{"formula": "Na4MgCdCl8", "sg": "P2/m", "xc": "TPSS", "hole effective mass (harmonic mean over directions) [m0]": 1.596}
{"formula": "Hf2SiGeO8", "sg": "Immm", "xc": "mBJ", "hole effective mass (harmonic mean over directions) [m0]": 2.027}
{"formula": "B2PN", "sg": "Cm", "xc": "DFT-PBE", "hole effective mass (harmonic mean over directions) [m0]": 0.471}
{"formula": "yttrium aluminum nitride YAl5N6", "sg": "P2/m", "xc": "mBJ", "hole effective mass (harmonic mean over directions) [m0]": 0.624}
{"formula": "Zn2Cd2Se2STe", "sg": "Pmm2", "xc": "DFT (r2SCAN)", "remark": "doubtful", "hole effective mass (harmonic mean over directions) [m0]": 0.452}
{"formula": "potassium tin oxide K2SnO3", "sg": "Pnma", "xc": "DFT (LDA)", "hole effective mass (harmonic mean over directions) [m0]": 3.295}
{"formula": "lanthanum yttrium aluminum oxide LaY3Al4O12", "sg": "Im-3m", "xc": "DFT (r2SCAN)", "hole effective mass (harmonic mean over directions) [m0]": 0.797, "frequency of the highest optical mode at Γ in the computed cell [cm⁻¹]": 813.8}
{"formula": "lead zinc oxide PbZnO2", "sg": "P4mm", "case": "freestanding sheet, 1 layer thick", "xc": "r2SCAN+rVV10", "hole effective mass (harmonic mean over directions) [m0]": 0.550}